Simulation summary

We ran RPBE + a wind-force scattering model on the jump of one host Al atom into a neighboring Al vacancy in Al2Ti in Cmmm (2.86 Å jump with fractional vector 0.5, -0.17, 0, from the 2d Al site to the 4j Al site, with the a axis shorter than b) (remark: the same calculation in r2SCAN missed its lab check; the scattering model may not suit this case; its sign is often wrong in transition metals) and found that its wind effective charge–resistivity product K for current along the hop direction (negative if the atom is pushed with the electrons) is -62 μΩ-cm.

We ran r2SCAN+rVV10//rev-vdW-DF2 on H2O on Cl-precovered Rh(111) (6.0 Cl/nm²) (lateral cell area: 1.01 nm²) (remark: the same calculation in rev-vdW-DF2 missed its lab check on clean surfaces; the slab's lower magnetic state isn't used) and found that its ΔE_ads (negative for stable adsorption) is -0.84 eV and its adsorption energy relative to that on the clean surface (positive = destabilized) is -0.20 eV.

When a complex of arsenic on a lattice site and boron on a lattice site (As_Si–B_Si) in diamond cubic elemental silicon (charge 0, C3v symmetry, local vibrational mode: the 2nd highest of 2) is calculated with r2SCAN (remark: less sure, as it changed much in a smaller cell), the proportion of the vibrational mode's kinetic energy localised on the boron of the defect is 0.46, the kinetic energy fraction of the mode localised on the largest contributor of the 3 Si neighbours at 2.09 Å from the defect B is 0.07, the squared amplitude of the normalized mass-weighted eigenvector on a Si atom 2.09 Å from the defect B, 2nd largest of 3 such values is 0.06, the mode KE fraction on one Si at 2.09 Å from defect B (3rd highest of 3 values) is 0.06 and the angle of the mode eigenvector to a ⟨111⟩ axis at the defect's boron atom is 2 deg.

When the reaction Si-O + H2O → Si-OH + H-O of one molecule with one Si-O bond in organosilicate glass (SiCOH) with 25% of its bridges as Si-CH2-Si (Si32C16O48H32 model) (one representative site, d(Si–O) = 1.63 Å, ∠Si–O–Si = 144°, attacked Si bound to 4 O, leaving O to 2 Si) is calculated with PBE0-D3(BJ) on r2SCAN+rVV10 geometries (remark: not checked against measurements; the glass is a bond-switching model), the energy of the pre-reaction complex relative to the gas-phase molecule and the bare glass is -0.40 eV.